First-principles data

Task: estimate the r2SCAN meta-GGA result for Sc3FeSn3 [C2/m, monoclinic].
Answer: electrons per atom (filled shells, Sn 5p) 3.2 and band centre from the Fermi level (filled shells, Sn 5p) -2.72 eV

Q: What does r²SCAN+rVV10 give for LiHgCl3 [Cmc21, orthorhombic]?
A: The electrons per atom (filled shells, Hg 5d) is 10, the band centre from the valence band top (filled shells, Hg 5d) is -5.22 eV, the electrons per atom (filled shells, Cl 3p) is 5.6 and the band centre from the valence band top (filled shells, Cl 3p) is -1.66 eV.

Q: What does r²SCAN+rVV10 give for Cs3PaNp2Se6 [C2/m, monoclinic]?
A: The electrons per atom (filled shells, Cs 5p) is 6.0, the band centre from the Fermi level (filled shells, Cs 5p) is -10.50 eV, the electrons per atom (filled shells, Pa 6d) is 2.4, the electrons per atom (filled shells, Pa 5f) is 1.8, the band centre from the Fermi level (filled shells, Pa 5f) is -1.39 eV and the electrons per atom (filled shells, Np 6d) is 2.0.

Q: What does r2SCAN meta-GGA give for Pa7Te [Fm-3m, cubic]?
A: The electrons per atom (filled shells, Pa 6d) is 2.8, the band centre from the Fermi level (filled shells, Pa 6d) is -2.18 eV, the electrons per atom (filled shells, Pa 5f) is 1.7, the band centre from the Fermi level (filled shells, Pa 5f) is -1.05 eV, the electrons per atom (filled shells, Te 5s) is 1.4 and the band centre from the Fermi level (filled shells, Te 5s) is -12.69 eV.

Q: What does r2SCAN meta-GGA give for ScMgAgAl [F-43m, cubic]?
A: The electrons per atom (filled shells, Sc 3d) is 2.1, the band centre from the Fermi level (filled shells, Sc 3d) is -1.85 eV, the electrons per atom (filled shells, Ag 4d) is 9.8, the band centre from the Fermi level (filled shells, Ag 4d) is -5.46 eV, the electrons per atom (filled shells, Al 3p) is 3.1 and the band centre from the Fermi level (filled shells, Al 3p) is -2.50 eV.

Q: What does r2SCAN meta-GGA give for KSn4(PO4)3 [R3c, rhombohedral]?
A: The electrons per atom (filled shells, K 3p) is 6.0, the band centre from the valence band top (filled shells, K 3p) is -11.39 eV, the electrons per atom (filled shells, Sn 5s) is 1.6, the band centre from the valence band top (filled shells, Sn 5s) is -3.36 eV, the electrons per atom (filled shells, Sn 5p) is 1.1 and the band centre from the valence band top (filled shells, Sn 5p) is -2.96 eV.

Q: What does r2SCAN meta-GGA give for MnTh2N3 [Immm, orthorhombic]?
A: The electrons per atom (filled shells, N 2p) is 4.0 and the band centre from the Fermi level (filled shells, N 2p) is -4.21 eV.

Task: estimate the r2SCAN meta-GGA result for CaBiTiO5 [P21/c, monoclinic].
Answer: electrons per atom (filled shells, Bi 6s) 1.4, band centre from the Fermi level (filled shells, Bi 6s) -8.70 eV, electrons per atom (filled shells, Bi 6p) 1.2, band centre from the Fermi level (filled shells, Bi 6p) -4.53 eV, electrons per atom (filled shells, Ti 3d) 2.0 and band centre from the Fermi level (filled shells, Ti 3d) -3.43 eV

Q: What does r2SCAN meta-GGA give for Li4Pt [I4/m, tetragonal]?
A: The electrons per atom (filled shells, Pt 5d) is 9.5 and the band centre from the Fermi level (filled shells, Pt 5d) is -2.65 eV.

Task: estimate the r2SCAN meta-GGA result for Ni4GaGe [Pmc21, orthorhombic].
Answer: electrons per atom (filled shells, Ge 4s) 1.4, band centre from the Fermi level (filled shells, Ge 4s) -9.92 eV, electrons per atom (filled shells, Ge 4p) 3.1 and band centre from the Fermi level (filled shells, Ge 4p) -4.73 eV

Q: What does r²SCAN+rVV10 give for Cs2NaLuAt6 [Fm-3m, cubic]?
A: The electrons per atom (filled shells, At 6p) is 5.5 and the band centre from the valence band top (filled shells, At 6p) is -1.36 eV.

Q: What does r2SCAN meta-GGA give for MnAu6Al [I4/mmm, tetragonal]?
A: The electrons per atom (filled shells, Mn 3d) is 5.5, the band centre from the Fermi level (filled shells, Mn 3d) is -3.37 eV, the electrons per atom (filled shells, Au 5d) is 9.7, the band centre from the Fermi level (filled shells, Au 5d) is -4.75 eV, the electrons per atom (filled shells, Al 3p) is 2.6 and the band centre from the Fermi level (filled shells, Al 3p) is -4.51 eV.

Task: estimate the r2SCAN meta-GGA result for La2Zn3Al [Imm2, orthorhombic].
Answer: electrons per atom (filled shells, Al 3p) 2.7 and band centre from the Fermi level (filled shells, Al 3p) -1.62 eV

Task: estimate the r²SCAN+rVV10 result for BaSn2Sb2 [R-3m, rhombohedral].
Answer: electrons per atom (filled shells, Ba 5p) 6.0, band centre from the Fermi level (filled shells, Ba 5p) -14.52 eV, electrons per atom (filled shells, Sn 5s) 1.8, band centre from the Fermi level (filled shells, Sn 5s) -6.98 eV, electrons per atom (filled shells, Sn 5p) 2.2 and band centre from the Fermi level (filled shells, Sn 5p) -3.32 eV

Q: What does r2SCAN meta-GGA give for ScZrRuGa [P4mm, tetragonal]?
A: The electrons per atom (filled shells, Ga 4s) is 1.2, the band centre from the Fermi level (filled shells, Ga 4s) is -6.90 eV, the electrons per atom (filled shells, Ga 4p) is 2.4 and the band centre from the Fermi level (filled shells, Ga 4p) is -2.72 eV.

Task: estimate the r2SCAN meta-GGA result for YSc4Pt5 [P4/mmm].
Answer: electrons per atom (filled shells, Y 4d) 2.1, band centre from the Fermi level (filled shells, Y 4d) -2.90 eV, electrons per atom (filled shells, Sc 3d) 1.8, band centre from the Fermi level (filled shells, Sc 3d) -3.09 eV, electrons per atom (filled shells, Pt 5d) 9.0 and band centre from the Fermi level (filled shells, Pt 5d) -3.76 eV

Task: estimate the r²SCAN+rVV10 result for Rb2TlUTe4 [P2/m, monoclinic].
Answer: electrons per atom (filled shells, U 5f) 2.9, band centre from the Fermi level (filled shells, U 5f) -0.80 eV, electrons per atom (filled shells, Te 5s) 1.7, band centre from the Fermi level (filled shells, Te 5s) -10.26 eV, electrons per atom (filled shells, Te 5p) 4.5 and band centre from the Fermi level (filled shells, Te 5p) -1.75 eV

Task: estimate the r2SCAN meta-GGA result for Zn2TeS [P-4m2].
Answer: electrons per atom (filled shells, S 3p) 5.2 and band centre from the valence band top (filled shells, S 3p) -3.23 eV

Q: What does r2SCAN meta-GGA give for MnFePd4Ga2 [P4/mmm, tetragonal]?
A: The electrons per atom (filled shells, Ga 4s) is 1.2, the band centre from the Fermi level (filled shells, Ga 4s) is -7.33 eV, the electrons per atom (filled shells, Ga 4p) is 2.5 and the band centre from the Fermi level (filled shells, Ga 4p) is -3.76 eV.

Q: What does r²SCAN+rVV10 give for Cs2BiSb2 [Fmmm]?
A: The electrons per atom (filled shells, Cs 5p) is 6.0, the band centre from the valence band top (filled shells, Cs 5p) is -9.63 eV, the electrons per atom (filled shells, Bi 6s) is 1.8, the band centre from the valence band top (filled shells, Bi 6s) is -10.98 eV, the electrons per atom (filled shells, Bi 6p) is 3.6 and the band centre from the valence band top (filled shells, Bi 6p) is -2.19 eV.

Task: estimate the r²SCAN+rVV10 result for YbAgBi [P63mc, hexagonal].
Answer: electrons per atom (filled shells, Yb 5d) 1.8, electrons per atom (filled shells, Yb 4f) 13.9, band centre from the Fermi level (filled shells, Yb 4f) -0.35 eV, electrons per atom (filled shells, Ag 4d) 9.8, band centre from the Fermi level (filled shells, Ag 4d) -5.77 eV and electrons per atom (filled shells, Bi 6s) 1.5

Q: What does r2SCAN meta-GGA give for Y2Ta4Zn3N3 [C2/c, monoclinic]?
A: The electrons per atom (filled shells, Y 4d) is 2.2, the band centre from the Fermi level (filled shells, Y 4d) is -2.86 eV, the electrons per atom (filled shells, Ta 5d) is 3.8, the band centre from the Fermi level (filled shells, Ta 5d) is -3.18 eV, the electrons per atom (filled shells, Zn 3d) is 9.9 and the band centre from the Fermi level (filled shells, Zn 3d) is -7.36 eV.

Task: estimate the r2SCAN meta-GGA result for Li2B12H12 [P21/c, monoclinic].
Answer: electrons per atom (filled shells, B 2p) 2.5, band centre from the valence band top (filled shells, B 2p) -2.33 eV, electrons per atom (filled shells, H 1s) 1.0 and band centre from the valence band top (filled shells, H 1s) -2.51 eV

Q: What does r2SCAN meta-GGA give for La2PtAu3Zn4 [P-4m2, tetragonal]?
A: The electrons per atom (filled shells, Au 5d) is 9.7, the band centre from the Fermi level (filled shells, Au 5d) is -5.01 eV, the electrons per atom (filled shells, Zn 3d) is 10 and the band centre from the Fermi level (filled shells, Zn 3d) is -7.46 eV.